Simulation summary

| compound | space group | case | functional | remark | result | experiment |
|---|---|---|---|---|---|---|
| corundum-type In₂O₃ | - | uniaxial [112̄0] strain of +0.75% | DFT (PBEsol) | - | theoretical energy band gap 1.06 eV | unstrained In2O3 (corundum type, R-3c): band gap 3.0 eV (approximate) |
| simple cubic Sb | - | at 1.5 GPa | rSCAN | - | density of states within about 0.2 eV of the Fermi energy 0.466 states/eV per atom; average Fermi velocity 16.20 10⁵ m/s | - |
| yttrium scandium aluminum nitride (YScAlN₃) | P2₁, #4 | - | DFT (PBE) | - | hole effective mass (harmonic mean over directions) 1.207 mₑ | - |
| ordered In₀.₄Sc₀.₂Al₀.₄N | R3m, #160 | - | DFT-LDA | - | V/N 12.9 A^3/atom | - |
| gallium arsenide (GaAs) | - | +2% [111] uniaxial strain, lateral dimensions fixed | vdW-DF-cx | doubtful: the gap is so narrow that the bands may be crossed or inverted | theoretical energy band gap 0.04 eV | unstrained GaAs (sphalerite, F-43m): band gap 1.43 eV (at Γ) |
| tetragonal HfO₂ | - | +3% [001] uniaxial strain, lateral dimensions fixed | DFT-LDA | - | theoretical minimum vertical band gap 4.591 eV | unstrained HfO2 (phase not stated): smallest direct gap 5.9 eV |
| sodium nickel arsenide (Na₂NiAs₂) | Cmcm, #63 | - | MACE-MPA-0 (machine-learned potential) | - | V/N 22.1 A^3/atom | - |
| magnesium indium aluminum oxide (MgInAlO₄) | R3m, #160 | - | DFT (PBEsol) | - | hole effective mass (harmonic mean over directions) 2.563 mₑ; VRH shear modulus G 66.86 GPa; E_VRH 176.8 GPa; C11 254.0 GPa; C12 131.4 GPa | - |